First-principles data

[r2SCAN+rVV10] RhCeAs (Pnma): theoretical density = 8.87 g/cm^3, E_compound − E_competing phases = -37 meV/atom, energy of cohesion = 5.65 eV atom⁻¹
[r²SCAN] Sn2NiNd (Cmcm): theoretical density = 8.01 g/cm^3, E_compound − E_competing phases = -9 meV/atom, DOS(EF) = 0.43 per eV per atom
[r²SCAN] PtZrGe (Pnma): theoretical density = 11.60 g/cm^3, E_compound − E_competing phases = 58 meV/atom, energy of cohesion = 6.15 eV atom⁻¹, DOS(EF) = 0.07 per eV per atom
[r²SCAN] NiPrSb (P63/mmc): theoretical density = 7.69 g/cm^3, E_compound − E_competing phases = 51 meV/atom, DOS(EF) = 0.46 per eV per atom
[r²SCAN] low-temperature monoclinic bismuth phosphate: theoretical density = 6.79 g/cm^3, E_compound − E_competing phases = -88 meV/atom, energy of cohesion = 4.93 eV atom⁻¹; vs measured: BiPO4 (P21/m): density = 6.323 g/cm³
[GGA-PBE] Pt7Mg (Fm-3m): theoretical density = 18.52 g/cm^3, energy of cohesion = 5.36 eV atom⁻¹, DOS(EF) = 1.25 per eV per atom
[r²SCAN] CuRbSe (P63/mmc): theoretical density = 4.84 g/cm^3, energy of cohesion = 3.17 eV atom⁻¹
[r²SCAN] Tb2Ni2Ir2As3 (I-4m2): theoretical density = 11.16 g/cm^3, E_compound − E_competing phases = 28 meV/atom, DOS(EF) = 0.39 per eV per atom
[r2SCAN+rVV10] MgBa2B6O12 (R-3): theoretical density = 3.92 g/cm^3, E_compound − E_competing phases = 11 meV/atom, energy of cohesion = 6.63 eV atom⁻¹
[r2SCAN+rVV10] Be2BaO3 (R3): theoretical density = 4.61 g/cm^3, energy of cohesion = 6.05 eV atom⁻¹
[r²SCAN] cesium hexafluoronickelate(IV) (Fm-3m): theoretical density = 4.14 g/cm^3, E_compound − E_competing phases = -118 meV/atom, energy of cohesion = 3.73 eV atom⁻¹
[r²SCAN] Pt2Ba2H (P-6m2): theoretical density = 8.18 g/cm^3, E_compound − E_competing phases = 45 meV/atom, energy of cohesion = 4.33 eV atom⁻¹, DOS(EF) = 0.40 per eV per atom
[r2SCAN+rVV10] ThCuNSe (R-3m): theoretical density = 8.82 g/cm^3, E_compound − E_competing phases = 39 meV/atom, energy of cohesion = 5.93 eV atom⁻¹
[r²SCAN] Pa2Ni6Ru2P (Amm2): theoretical density = 11.17 g/cm^3, E_compound − E_competing phases = 33 meV/atom, energy of cohesion = 5.67 eV atom⁻¹, DOS(EF) = 0.63 per eV per atom
[r²SCAN] Bi2PdNi (P-3m1): theoretical density = 11.56 g/cm^3, E_compound − E_competing phases = 30 meV/atom, energy of cohesion = 3.46 eV atom⁻¹, DOS(EF) = 0.57 per eV per atom
[r²SCAN] Pd2ThSi2 (I4/mmm): theoretical density = 9.32 g/cm^3, E_compound − E_competing phases = -78 meV/atom, energy of cohesion = 5.66 eV atom⁻¹, DOS(EF) = 0.42 per eV per atom
[r²SCAN] Pr3ZnPO4 (P-3m1): theoretical density = 6.35 g/cm^3
[r²SCAN] Mo2Ti3Si3 (P63/mcm): theoretical density = 5.79 g/cm^3, E_compound − E_competing phases = 39 meV/atom, energy of cohesion = 5.59 eV atom⁻¹, DOS(EF) = 0.43 per eV per atom
[r²SCAN] double perovskite YBa2SbO6 (Fm-3m): theoretical density = 6.44 g/cm^3, E_compound − E_competing phases = -110 meV/atom, energy of cohesion = 5.73 eV atom⁻¹
[r²SCAN] TlRbO2 (R-3m): theoretical density = 7.95 g/cm^3, E_compound − E_competing phases = -65 meV/atom, energy of cohesion = 3.25 eV atom⁻¹
[r²SCAN] TaCeC2 (R-3m): theoretical density = 10.50 g/cm^3, E_compound − E_competing phases = 15 meV/atom, energy of cohesion = 7.32 eV atom⁻¹, DOS(EF) = 0.52 per eV per atom
[r²SCAN] CuLa2Si2 (Cmcm): theoretical density = 5.68 g/cm^3, energy of cohesion = 4.93 eV atom⁻¹, DOS(EF) = 0.465 per eV per atom
[r2SCAN+rVV10] thallium tin trichloride (Pnma): theoretical density = 4.79 g/cm^3, E_compound − E_competing phases = 39 meV/atom, energy of cohesion = 3.15 eV atom⁻¹
[GGA-PBE] Rh2KP2 (I4/mmm): theoretical density = 4.98 g/cm^3, energy of cohesion = 4.62 eV atom⁻¹, DOS(EF) = 0.30 per eV per atom